Simulation summary

pristine Ir(111), ordered monolayer of the carboxylic acid C13H10O2 (R-COOH → RCOO* + ½ H2, R = biphenyl-4-yl), grafting density 4.49 molecules/nm², 2 per simulation cell | r2SCAN+rVV10 on rev-vdW-DF2 geometries (remark: this kind of calculation missed its lab check; such changes were mostly too negative) | WF shift vs. uncoated substrate -2.48 eV
Mo3Al [#223], Mg diffusion via vacancies, on the Mo sublattice, in a pair with one Mo vacancy | PBEsol on r2SCAN geometries (remark: not checked against measurements) | Eb(solute–vacancy), with Eb > 0 for attraction 1.11 eV
m-hafnium oxide, complex of a Ba atom occupying a Hf lattice site and the O vacancy (Ba_Hf–V_O), charge +1, spin 1/2, on the O site with 3 Hf at a mean 2.08 Å, about C1 symmetry, nucleus: Hf with 7 O at 2.05 to 2.26 Å, 2.25 Å from the atom with the most spin | PBEsol on HSE06 geometries (remark: this charge is never the stable one; the isotropic part lacks core polarization) | ¹⁷⁷Hf isotropic hyperfine parameter a_iso -9.22 MHz | axial part (A∥ − A_iso)/2 of the ¹⁷⁷Hf hyperfine tensor 0.27 MHz
monolayer GaSe-type AlS on a polar monolayer of α-In2Se3-type Ga2S3, 1×1 on 1×1 cells, the polar layer strained to fit, the polar layer's dipole away from GaSe-type AlS, which lies on its sixfold side | HSE06 on r2SCAN+rVV10 geometries (remark: not checked against measurements) | calculated electronic band gap 1.99 eV
a-HfAl2O5, one Ar atom, at one cell's bottleneck, in a ring of 4 Al, 1 Hf and 5 O atoms, centred 1.84 Å from the nearest atom of the undisturbed glass, closest contact Ar to O 2.38 Å | transition-state theory on r2SCAN+rVV10 (remark: not checked against measurements; a learned potential made the glass; uncertain by an order of magnitude or more; a real film may be far more permeable) | decadic logarithm of the gas permeability coefficient in mol·m⁻¹·s⁻¹·Pa⁻¹ for that cell at infinite dilution and 25 °C -94.4 | decadic logarithm of the gas permeability coefficient in mol·m⁻¹·s⁻¹·Pa⁻¹ for that cell at infinite dilution and 200 °C -64.9 | decadic logarithm of the gas permeability coefficient in mol·m⁻¹·s⁻¹·Pa⁻¹ for that cell at infinite dilution and 400 °C -49.9
TaCp(NH) adsorbed on N-terminated ε-TaN(10-11) | rev-vdW-DF2 | net Bader charge of the adsorbate -0.10 e | ΔWF on adsorption, 1.12 nm² per adsorbate -0.58 eV | ω_max of the adsorbate (harmonic) 3244 cm^-1
clean GaSb(110), reaction As(CH3)3(g) → As(CH3)2* + CH3* (dissociative adsorption; As(CH3)2 goes to the Sb atom and CH3 to the Ga atom) at two bonded surface atoms (bare Ga and bare Sb), 1.58 nm² cell | rev-vdW-DF2//r2SCAN+rVV10 (remark: r2SCAN+rVV10 missed its lab check on barriers; a lower path may exist; one fragment hasn't reached its own site; other bonds change too) | barrier for the reverse reaction 0.03 eV
aqueous cleavage of the Ge-Si bond of Ge(OH)2-Si on an edge of a ten-atom cage cut from silicon and capped with H, as on a (100) face, with Si elsewhere (a cluster model of SiGe) by HF, 3 extra explicit H2O, [etchant] = 1 M, associative pathway | LC-ωPBE-D3(BJ)/SMD//B3LYP-D4 (remark: this method missed its lab check) | complexation free energy at 25 °C (reactant complex minus separated reactants) 13.0 kJ/mol | G(TS1) − G(separated reactants) for Ge–F formation at 25 °C 63.6 kJ/mol | ΔG(INT1, adduct) at 25 °C relative to separated reactants 59.9 kJ/mol | Gibbs free energy of the second intermediate (bond cleaved, new group on the central atom) relative to the separated reactants at 25 °C 142.5 kJ/mol | free energy of the third transition state (2 hydrogen transfers) relative to the isolated reactants at 25 °C 140.4 kJ/mol | relative free energy of the product complex (PC) at 25 °C, with the sum of the isolated reactants set to zero 9.8 kJ/mol
SiH3CH3* dissociation to SiH2CH3* and H* on the Ni/Si-terminated NiSi(111) surface at a preadsorbed Cl coverage of 6.9 nm⁻², supercell area of 1.16 nm² | rev-vdW-DF2 (remark: this method missed its lab check on clean surfaces' barriers; the saddle has no imaginary mode on a rigid slab; the surface itself rearranges; any barrier to entering the layer is left out) | transition-state energy referenced to the vapour-phase reactant -0.06 eV
near-interfacial Si_i defect in a SiO2/Si3N4 stack, 2.3 Å from interface 1 on the a-Si3N4 side, q = +2: 2 N neighbours, q = -2: 1 N + 3 Si neighbours | HSE06 (remark: one site in one model; shallow levels aren't counted; includes a wider rearrangement of the stack; its rebonding leaves an atom further out short of a bond; the defect moves or rebonds away from this site) | stable charge state q at EF = EV (amorphous Si3N4) 2 e | stable defect charge for the Fermi level at the bottom of the conduction band of amorphous Si3N4 -2 e
alpha-quartz silica [#154], complex of a Sn atom occupying a Si lattice site and a Sn atom occupying a Si lattice site (Sn_Si–Sn_Si), charge -1, spin 1/2, about C1 symmetry, nucleus: Si with 4 O at 1.59 to 1.62 Å, 4.89 Å from the atom with the most spin | HSE06 (remark: a lower, rearranged state exists) | spin density integrated over the atom's Voronoi cell 0.005 electrons | l = 0 projected spin population in the atom's PAW sphere 0.002 electrons | l = 1 component of the spin population in the atom's PAW sphere 0.003 electrons | d-orbital spin population in the atom's PAW sphere 0.001 electrons
α-molybdenum ditelluride, Cu atom occupying a Mo lattice site (Cu_Mo) | r2SCAN+rVV10 (remark: the spin is unsure) | no. of unpaired electrons for defect charge -2 1 | local magnetic moment on the Cu atom in charge state -2, within its PAW sphere 0.00 μB
bare RuO2(110), ordered monolayer of the sulfonic acid C12H26O3S (R-SO3H → RSO3* + H*, R = dodecyl, H* on a surface anion), 5.1 molecules per nm², 2 per cell | BEEF-vdW on rev-vdW-DF2 geometries (remark: not checked against measurements; r2SCAN+rVV10's magnetism here may be an artefact) | work function of the bare surface 5.78 eV
Al(CH3)Cl on the (101) face of Al/Cu-terminated θ-CuAl2 | rev-vdW-DF2 | smallest bond length between Al of the adsorbate and Cu of the surface 2.37 Å | nearest-neighbor distance from adsorbate Al to surface Al 2.79 Å | smallest bond length between Cl of the adsorbate and Al of the surface 2.55 Å | Al–C bond length in the adsorbate 1.96 Å | C–H bond length in the adsorbate 1.10 Å | Al–Cl bond length in the adsorbate 2.28 Å
titanium disilicide [#63], Mg atom occupying a Si lattice site (Mg_Si), lowest-energy inequivalent site, rich limits bounded by the elemental phases or spontaneous vacancy formation, competing compounds not considered | RPBE on r2SCAN geometries (remark: not checked against measurements) | solution energy of Mg under Ti-rich conditions, relative to bulk Mg 0.04 eV | solution energy of Mg under Si-rich conditions, relative to bulk Mg 0.73 eV
gas-phase ion-pair formation e⁻ + MgCpCl → MgCp⁺ + Cl⁻ + e⁻ | ωB97M-V//ωB97X-D3(BJ) (remark: not checked against measurements) | reaction threshold energy from thermochemistry at 0 K 7.84 eV